* As DB (backed by 2 Ga) near the Al2O3/GaAs(001) interface (As-terminated GaAs), 0.7 Å beneath the top (001) surface of GaAs, As-terminated, in contact with Al2O3, interface 1: TASK (remark: one site in one model; the same calculation in HSE06 failed its lab check on Si and SiC) defect effective U parameter centered on charge state 0 -0.42 eV